First-principles data

When the etch step (*O)2Si(OH)2 + HF(g) + H2O(g) → (*O)2SiF(OH) + H2O(g) + H2O(g) (HF replacing OH, with H2O as the proton's relay) on α-quartz SiO2(0001) with 9.7 geminal silanols per nm² (1.44 nm² cell) is calculated with transition-state theory on HSE06-D3(BJ)//r²SCAN+rVV10 (remark: r2SCAN+rVV10 missed its lab check on barriers; the products lie above the transition state), the base-10 logarithm of the forward rate constant in s⁻¹ at 25 °C, with the adsorbed state as the initial state is -2.5, the base-10 logarithm of the forward rate constant in s⁻¹ at 250 °C, with the adsorbed state as the initial state is 3.2 and the base-10 logarithm of the forward rate constant in s⁻¹ at 600 °C, with the adsorbed state as the initial state is 6.2.

We ran r²SCAN+rVV10//rev-vdW-DF2 on c-[C(CHC)CHCHCHCHCH]* + O* → c-[C(CC)CHCHCHCHCH]* + OH* on Mo(111) (remark: the same calculation in rev-vdW-DF2 missed its lab check) and found that its activation energy E_a (reference: reactants adsorbed separately) is 1.51 eV.

When the reaction MoF3* → MoF2* + F* on Si-terminated hexagonal MoSi2(10-11) is calculated with harmonic transition-state theory on rev-vdW-DF2 (remark: this method missed its lab check on barriers; the saddle has no imaginary mode on a rigid slab; the barrier may be too low, as DFT didn't follow the whole path; the barrier may be far too high, as the path may not begin at the reactant's lowest pose; the path may not begin at the reactant's pose), the log₁₀(k_−1/s⁻¹), reverse step, per site with θ = 1 for each reacting adsorbate, T = 300 °C is 2.6.

When a 4-atom iron nucleus on the surface of monolayer MoS2 (lowest-energy isomer identified, without surface reaction) is calculated with rev-vdW-DF2 (remark: the same calculation in r2SCAN+rVV10 missed its lab check), the −E_form per atom of the adsorbed cluster, relative to isolated adatoms (positive = stable) is 0.77 eV, the energy per metal atom referenced to the bulk phase of the metal is 1.98 eV and the average energy per atom needed to remove all atoms of the cluster from the surface to vacuum as free atoms is 3.06 eV.